Computed values

magnesium cadmium zinc selenide (MgCdZn₂Se₄) [Pmm2] by DD-PBE0 → calculated band gap 2.41 eV
Sr₂P₂O₇ [C2/m], [001]–[010] shear strain: +3.38% by TASK → calculated band gap 7.93 eV